First-principles data

| Compound | Functional | Remark | Log10 of the rate constant in cm³ molecule⁻¹ s⁻¹ (100 °C, high-pressure limit) | Log10 of the rate constant in cm³ molecule⁻¹ s⁻¹ (200 °C, high-pressure limit) | Log10 of the rate constant in cm³ molecule⁻¹ s⁻¹ (300 °C, high-pressure limit) | Log10 of the rate constant in cm³ molecule⁻¹ s⁻¹ (400 °C, high-pressure limit) |
|---|---|---|---|---|---|---|
| the gas-phase ligand exchange Pt(CH2CHCH2)2 + GeH4 → PtH(CH2CHCH2) + GeH3CH2CHCH2 | transition-state theory with Eckart tunneling on PBE0-D3(BJ)//ωB97X-D3(BJ) | not checked against measurements | -24.0 | -21.7 | -20.3 | -19.2 |
| gas-phase protolysis WH2Cp2 + CH3C(O)OH → WH2(CH3C(O)O)Cp + CpH | transition-state theory with Eckart tunneling on r²SCAN-D4//ωB97X-D3(BJ) | the same calculation in ωB97M-V missed its lab check on rates | -33.0 | -29.2 | -26.7 | -24.9 |